First-principles data

Compound, Space group, System, Method, Remark, Result
zinc-blende GaP, F-43m, "phosphorus-site chlorine (ClP), lowest-energy configuration for each charge state", r2SCAN, not checked against measurements, "(+2/0) transition level above the valence band 1.26 eV; pressure coefficient of the (+2/0) charge transition level with respect to the valence band edge -24 meV/GPa; pressure coefficient of the (+2/0) transition level relative to the conduction band, as depth below the CBM 5 meV/GPa"
monoclinic ZrO2, P21/c, "interstitial F, net spin 1 μB at charge 0 and 0 μB at charge -1, in a metastable form at charge 0", r2SCAN, this method missed its lab check, (0/-1) acceptor level above the valence band 0.58 eV; (0/-1) acceptor level below the conduction band 3.57 eV
alpha-quartz SiO2, P3_221, "nitrogen–hydrogen defect pair (N_O–H_i), lowest-energy configuration for each charge state", DD-r2SCAN, not checked against measurements, "(+1/0) donor level above the valence band 2.96 eV; pressure coefficient of the (+1/0) charge transition level with respect to the valence band edge 21 meV/GPa; pressure coefficient of the (+1/0) transition level relative to the conduction band, as depth below the CBM 108 meV/GPa"
monoclinic As2Se3, P21/c, "Ga on As's site, on the 4e site with 3 Se neighbours at a mean 2.42 Å", DD-RSH-CAM, a charge may not be stable; a lower state may be missing, (0/-2) transition level above the valence band 2.15 eV; (0/-2) transition level below the conduction band 0.03 eV